DFT results

| crystal | system | functional | remark | ΔEFS vs. the neutral site and an isolated H atom [eV] |
|---|---|---|---|---|
| O vacancy near the HfO2/SiO2/Si0.75Ge0.25(001) interface (Si0.75Ge0.25 strained to Si) | 2.6 Å into the amorphous SiO2 from interface 1, the upper (001) face of Si0.75Ge0.25 against SiO2, total charge 0, reaction: among the atoms of Si-Si + a free H atom, a step that breaks Si-H and forms Si-Si and Si-H | DFT-HSE06 | one path at one site in one model; not checked against measurements | -2.66 |